{"compound": "KSbO3-type Bi3Ru3O11", "method": "hybrid DFT (HSE06)", "electron density of states mass [m_e]": 5.4, "effective density of conduction states at 300 K [per cm³]": 3.2e+20, "hole mass [m_e]": 0.99, "hole density of states mass [m_e]": 0.67, "effective density of valence states at 300 K [per cm³]": 1.4e+19}
{"compound": "K5IO6", "space_group": "C2/m", "method": "DFT (r2SCAN)", "electron density of states mass [m_e]": 0.53, "effective density of conduction states at 300 K [per cm³]": 9.7e+18, "distance to the next conduction band [eV]": 3.36, "hole mass [m_e]": 12, "hole density of states mass [m_e]": 19, "effective density of valence states at 300 K [per cm³]": 2.1e+21}